CdIn3GeN5 [P21], (102)-oriented surface
functional: r2SCAN meta-GGA
surface energy: 1.42 J/m²

WAl3 [C2/m], (001)-oriented surface
functional: r2SCAN meta-GGA
surface energy: 1.31 J/m²

Zr4PbO2 [P63/mmc], (10-13) surface
functional: r2SCAN meta-GGA
surface energy: 1.24 J/m²

ordered Sn0.75Ge1.25S3 [P21], (10-1)-oriented surface
functional: r2SCAN meta-GGA
surface energy: 0.04 J/m²

SnV2I6 [R3m], (01-15) surface
functional: r2SCAN+rVV10
surface energy: 0.19 J/m²

LaSCl [P4/nmm], (101) surface
functional: r2SCAN meta-GGA
surface energy: 0.37 J/m²

Mg2TiSnAs4 [I-42m], (110)-oriented surface
functional: r2SCAN+rVV10
surface energy: 0.72 J/m²

Ba2HfZrO6 [Fm-3m], (100)-oriented surface
functional: r2SCAN meta-GGA
surface energy: 1.21 J/m²

Ir2Ga [P4/mmm], (102)-oriented surface
functional: r2SCAN meta-GGA
surface energy: 1.73 J/m²

In4PbBi3 [I4/mcm], (213)-oriented surface
functional: r2SCAN+rVV10
surface energy: 0.49 J/m²

La2Ru [I4/mmm], (107)-oriented surface
functional: r2SCAN+rVV10
surface energy: 0.81 J/m²

Ba4Ga2O7 [P21/c], (011)-oriented surface
functional: r2SCAN meta-GGA
surface energy: 0.83 J/m²

Ca5YGe3 [Imm2], (101) surface
functional: r2SCAN meta-GGA
surface energy: 0.61 J/m²

CsRbPdGe2 [P-1], (010)-oriented surface
functional: GGA-PBEsol
surface energy: 0.22 J/m²

CdScHf2N2 [P63/mmc], (0001) surface
functional: DFT-LDA
surface energy: 1.81 J/m²

Mg3In4 [Cmmm], (171) surface
functional: r2SCAN+rVV10
surface energy: 0.60 J/m²

Zr2NbSi2 [P4/mbm], (210) surface
functional: r2SCAN meta-GGA
surface energy: 2.50 J/m²

LiVO2(OH)2 [C2], (111)-oriented surface
functional: r2SCAN+rVV10
remark: may be polar
surface energy: 0.51 J/m²

Cs6Pb5InBr18 [P-1], (01-1)-oriented surface
functional: r2SCAN+rVV10
remark: perhaps lowered by a distortion
surface energy: 0.25 J/m²

Be10Ge3Te16 [P-43n], (210)-oriented surface
functional: r2SCAN+rVV10
remark: perhaps lowered by a distortion
surface energy: 0.64 J/m²

ordered Sn0.125Ge0.5Si0.375 [P-43m], (100)-oriented surface
functional: r2SCAN meta-GGA
remark: may be polar
surface energy: 1.13 J/m²

Sc3RuBr4 [P21/m], (101) surface
functional: r2SCAN+rVV10
surface energy: 0.15 J/m²

(C3AsN3F8)3(C3AsN3IF7) [P1], (100)-oriented surface
functional: r2SCAN+rVV10
surface energy: 0.11 J/m²

Cs4BaCaH8 [Cmmm], (011)-oriented surface
functional: r2SCAN meta-GGA
surface energy: 0.23 J/m²

Ni2GeAs [P-6m2], (11-23)-oriented surface, ISPIN = 1
functional: DFT-LDA
surface energy: 1.45 J/m²

ScHf [P-6m2], (11-22)-oriented surface
functional: r2SCAN meta-GGA
surface energy: 1.80 J/m²

Ta4RePt2 [P21/m], (010) surface
functional: r2SCAN meta-GGA
surface energy: 2.38 J/m²

Cs2Li2CuGaS4 [Ibam], (001)-oriented surface
functional: r2SCAN meta-GGA
remark: may be polar
surface energy: 0.95 J/m²

In8Ge6O20(BO4)(PO4) [P1], (110)-oriented surface
functional: r2SCAN meta-GGA
remark: may be polar
surface energy: 1.09 J/m²

Cd2Sn5Te8 [R-3m], (0001)-oriented surface
functional: r2SCAN meta-GGA
surface energy: 0.07 J/m²

Ag3VTe4 [P-43m], (211)-oriented surface
functional: r2SCAN meta-GGA
remark: may be polar
surface energy: 0.38 J/m²

GdAgHg7Cd3Te4Se8 [P1], (2-10) surface
functional: r2SCAN+rVV10
surface energy: 0.29 J/m²